formula & space group & system & functional & remark & result \\
\hline
NbW₈ & - & thin (100)-oriented layer, ca. 10 Å thick, outermost tungsten exchanged for molybdenum & DFT-r2SCAN & - & calculated bandgap 0.00 eV \\
orthorhombic AlMoO₈Sr₄ & Cmmm & neutral V_Sr (site 1 of 2), 28-atom supercell & DFT-PBEsol & doubtful: differences from other cells or methods may come from unequal k-meshes, smearings or other settings & maximum site-projected spin moment 0.000 μB \\
rhombohedral Co₄Cu₃HgS₈ & R3̄m & - & DFT-r2SCAN & - & calculated bandgap 0.00 eV \\
trigonal OPb₂Ti₆ & P3̄m1 & Bi_Pb, site fraction 1/6 & rMS-RPBEl & doubtful: it includes the strain energy of another functional's geometry & energy of substitution -0.06 eV \\
monoclinic CrLiS₂ & C2/m & neutral V_Li, 32-atom supercell & DFT-PBEsol & doubtful & cell spin magnetic moment 0.000 μB; maximum site-projected spin moment 2.494 μB \\
orthorhombic O₃SiSr & Pna2₁ & (010) facet, slab thickness = 5.6 Å & r2SCAN+D3(BJ)-ATM & - & calculated minimum direct band gap 4.364 eV \\
H₂S₂SeTh₂ & - & As_Se in a sheet, site fraction 1/4 & HSE12 & - & VBM depth below vacuum 7.66 eV \\
Ta2Cr2O11 & R-3m & - & r2SCAN+rVV10 & - & volume per atom 14.0 Å³/atom \\
MgIr3 & I4/mmm & neutral H interstitial, 32-atom cell, Ir-rich & DFT-HSE06 & doubtful: it includes the strain energy of another functional's geometry & formation enthalpy 0.16 eV \\
tetragonal IrMg₅Pd₄ & P4/mmm & - & DFT-HSE06 & doubtful: it includes the strain energy of another functional's geometry & E_form -0.79 eV atom⁻¹ \\
hexagonal ordered ScTe₀.₅Se₀.₅ & P6̄m2 & neutral V_Te, supercell size: 36 atoms, reference: pure elements & PET-OMAD-S (machine-learned potential) & - & formation enthalpy 3.77 eV \\
rhombohedral Mg₂Pb₃S₄Se & R3̄m & (112̄0) facet, slab thickness = 8.0 Å & DFT-PBEsol & doubtful: the cells may differ in a second way, such as a distortion that only some of them made, so their differences needn't come from the stated change & electron affinity (EA) 3.39 eV \\